formula & system & functional & remark & result \\
\hline
amorphous-phase ZnSnO$_3$ & reaction Zn-O + H2 → Zn-H + H-O of one molecule with one Zn-O bond, attack on Zn in one ZnO4 unit, breaking a representative 2.07 Å bond to O with 3 Zn and 1 Sn neighbors at 80°, 109° and 125° to that bond & r²SCAN+rVV10 & a learned potential made the glass; other bonds change too; reducing the cations instead may be far more favourable; the energy may include a settling of the glass; a higher saddle may lie on the way & zero-point correction to E$_{TS}$, with the free gas and the empty glass as reference 0.12 eV \\
α-cristobalite SiO2(101) with 4.9 single silanols per nm² & reaction O-H* + Co(acac)2 → O-Co(acac)* + Hacac (first ligand exchange), 1.63 nm² cell & r²SCAN+rVV10 & a structure isn't fully relaxed & change in the transition-state energy on including ZPE, versus separated reactants -0.05 eV; ZPE correction to the adsorption energy of the unreacted adsorbed state 0.01 eV; ZPE(separated products) − ZPE(separated reactants) 0.01 eV \\
amorphous WO3 & reaction W-O + HF → W-F + H-O of one molecule with one W-O bond, at one 1.94 Å bond picked as typical, with the attacked W bonded to 6 O, and the leaving O to 2 W at an angle of 121° to the bond & r²SCAN+rVV10 & a learned potential made the glass; its cells are open ones, with large voids; the attacked bond doesn't fully break & zero-point correction to E$_{TS}$, with the free gas and the empty glass as reference -0.01 eV; ΔE$_{ZPE}$ for the reaction (starting from the free gas and the empty glass) 0.12 eV \\
amorphous-phase Si$_4$O$_5$N$_2$ & reaction Si-N + HCl → Si-Cl + H-N of one molecule with one Si-N bond, N bound to 3 Si is displaced from Si with 2 O and 2 N ligands, at a single representative 1.73 Å bond forming Si–N–Si angles of 123° and 125° & r²SCAN+rVV10 & a learned potential made the glass; rough, as the saddle's unstable mode wasn't resolved; the attacked bond doesn't fully break; a higher saddle may lie on the way & zero-point correction to E$_{TS}$, with the free gas and the empty glass as reference 0.04 eV \\
amorphous-phase As$_2$Se$_3$ & reaction As-As + HF → As-F + H-As of one molecule with one As-As bond, at one typical 2.52 Å bond, attacked As bonded to 2 Se and 1 As, leaving As bonded to 2 Se and 1 As at 93° and 106° to the bond & r²SCAN+rVV10 & a learned potential made the glass; the highest of 3 saddles; a higher saddle may lie on the way & zero-point correction to E$_{TS}$, with the free gas and the empty glass as reference -0.07 eV \\
hydroxylated monoclinic ZrO2(-111), with 2.3 terminal OH, 2.3 bridging OH and 2.3 H2O per nm² & reaction O-H* + AlMe2(OiPr) → O-AlMe(OiPr)* + CH4 (first ligand exchange), 1.33 nm² cell & r²SCAN+rVV10 & - & change in the transition-state energy on including ZPE, versus separated reactants -0.05 eV; ZPE(separated products) − ZPE(separated reactants) 0.02 eV \\
hydrogen-passivated Ge(100)-2×1 surface with one hydrogen atom on each dimer atom & etch step (*Ge)2(*GeH)Ge(OCH3) + HCl(g) → (*Ge)2GeCl(OCH3) + *GeH2 (HCl breaking the Ge-Ge dimer bond), computational cell spanning 1.28 nm² in the surface plane & r²SCAN+rVV10 & - & transition-state ZPVE relative to that of the separated reactants -0.05 eV; zero-point energy difference, product minus isolated reactants 0.06 eV \\
silicon-rich hydrogenated amorphous silicon nitride (SiN:H) with 13% H (modelled as Si52N56H16) & reaction Si-Si + H2 → Si-H + H-Si of one molecule with one Si-Si bond, at one 2.43 Å bond picked as typical, with the attacked Si bonded to 1 H, 2 N and 1 Si, and the leaving Si to 3 N and 1 Si at angles of 91°, 98° and 145° to the bond & r²SCAN+rVV10 & the glass is a bond-switching model; other bonds change too & zero-point correction to E$_{TS}$, with the free gas and the empty glass as reference 0.10 eV \\
amorphous-phase Y$_2$O$_3$ & reaction Y-O + NH3 → Y-NH2 + H-O of one molecule with one Y-O bond, one typical site: 2.21 Å bond, attacked Y with 6 O neighbors, leaving O with 4 Y neighbors, angles to the bond 94°, 106° and 132° & r²SCAN+rVV10 & a learned potential made the glass; other bonds change too; the highest of 2 saddles; the attacked bond doesn't fully break; includes a lasting rearrangement of the glass & zero-point correction to E$_{TS}$, with the free gas and the empty glass as reference 0.10 eV \\
a-Si$_2$N$_2$O with coverages of 1.7 nm⁻² for NH$_2$, 3.4 nm⁻² for OH and 3.4 nm⁻² for NH & etch step (*NH)(*O)SiF2 + HF(g) + HF(g) → (*NH)SiF3 + *OH + HF(g) (HF breaking the Si-O back bond, with a second HF as the proton's relay; once the site has reacted with 1 HF), at the Si initially bonded to F at 1.58 and 1.60 Å, O at 1.62 Å and N at 1.68 Å, breaking its 1.62 Å bond, 1.18 nm² cell & r²SCAN+rVV10 & one patch of a glass that a learned potential made; one site of one small amorphous model; the saddle covers only a later part of the step; the surface is metastable, as it has a lower form & transition-state ZPVE relative to that of the separated reactants 0.10 eV \\
porous organosilicate glass (SiCOH) with two methyl groups to three Si (modelled as Si27C18O45H54) & reaction Si-O + H2S → Si-SH + H-O of one molecule with one Si-O bond, at one 1.63 Å bond picked as typical, with the attacked Si bonded to 3 O and 1 C, and the leaving O to 2 Si at an angle of 143° to the bond & r²SCAN+rVV10 & the glass is a bond-switching model; rough, as the saddle's unstable mode wasn't resolved & zero-point correction to E$_{TS}$, with the free gas and the empty glass as reference 0.11 eV \\